Computed values

We ran r²SCAN+rVV10 on tetrakis(dimethylamido)hafnium adsorbed on a full inhibitor layer of HCOOH (bound by HCOOH → CHO2* + ½ H2; 7.4 per nm²) on bare W(110) (1.48 nm² cell) and found that its nearest-neighbour distance from the molecule's Hf to inhibitor O is 2.29 angstrom, its z(Hf, precursor) − z(top heavy atom, undisturbed layer) is 2.1 angstrom and its net Bader charge of the adsorbed molecule is 0.03 e.
When tetrakis(dimethylamido)hafnium adsorbed on a full inhibitor layer of acetic acid (bound by AcOH + OH* → C2H3O2* + H2O; 3.9 per nm²) on a-Ta2O5 (4.7 OH/nm²) (1.27 nm² supercell) is calculated with r²SCAN+rVV10 (remark: one patch of a glass that a learned potential made; the slab has a lower form), the nearest-neighbour distance from the molecule's Hf to inhibitor O is 2.29 angstrom, the z(Hf, precursor) − z(top heavy atom, undisturbed layer) is -0.2 angstrom and the net Bader charge of the adsorbed molecule is 0.04 e.
We ran r²SCAN+rVV10 on HfI4 adsorbed on a full inhibitor layer of butylphosphonic acid (bound by BuPO3H2 + OH* → PC4H10O3* + H2O; 3.4 per nm²) on a-SiO2 (4.1 OH/nm²) (1.45 nm² supercell) (remark: one patch of a glass that a learned potential made; the slab has a lower form) and found that its nearest-neighbour distance from the molecule's Hf to inhibitor O is 1.99 angstrom, its z(Hf, precursor) − z(top heavy atom, undisturbed layer) is -3.3 angstrom and its net Bader charge of the adsorbed molecule is 0.08 e.
We ran r²SCAN+rVV10 on tetrakis(dimethylamido)hafnium adsorbed on a full inhibitor layer of acetic acid (bound by AcOH + OH* → C2H3O2* + H2O; 6.7 per nm²) on a-HfO2 (6.7 OH/nm²) (1.19 nm² supercell) (remark: one patch of a glass that a learned potential made) and found that its nearest-neighbour distance from the molecule's Hf to inhibitor O is 2.33 angstrom, its z(Hf, precursor) − z(top heavy atom, undisturbed layer) is 1.8 angstrom and its net Bader charge of the adsorbed molecule is 0.00 e.
We ran r²SCAN+rVV10 on HfCl4 adsorbed on a full inhibitor layer of acetylacetone (enol) (bound by Hacac + OH* → C5H7O2* + H2O; 4.1 per nm²) on OH-terminated a-MoO3 (4.1 OH/nm²) as a model for molybdenum native oxide (1.46 nm² supercell) (remark: one patch of a glass that a learned potential made; the inhibitor has turned some surface atoms into loose molecules, and may etch) and found that its nearest-neighbour distance from the molecule's Hf to inhibitor O is 2.06 angstrom, its z(Hf, precursor) − z(top heavy atom, undisturbed layer) is 0.0 angstrom and its net Bader charge of the adsorbed molecule is -0.15 e.